{"formula": "P-6m2 WN(0001) deposited on Cm B4C(010)", "xc": "r2SCAN+rVV10", "shortest interatomic distance across the interface [Å]": 1.95, "interfacial dipole [eV]": 0.51}
{"formula": "Cmmm Ta5B6(010) on Pm-3m RuAl(110)", "xc": "r2SCAN+rVV10", "shortest interatomic distance across the interface [Å]": 1.93}
{"formula": "Au(001) on Y2O3(110)", "xc": "r2SCAN+rVV10", "remark": "this method failed a lab check: a work of adhesion's change between two substrates", "W_sep [J/m²]": 1.05, "effective work of adhesion min(W_sep, 2γ_metal) [J/m²]": 1.05, "contact angle θ [deg]": 104}
{"formula": "Fe3W on amorphous SiO2", "xc": "r2SCAN", "remark": "a learned potential made the glass", "effective metal work function [eV]": 4.262, "Φm of the separated electrode [eV]": 4.147}